MS0 run on MgIn₂P₂ (P6₃/mmc) finished: DOS within ~0.2 eV of EF = 0.040 states/eV per atom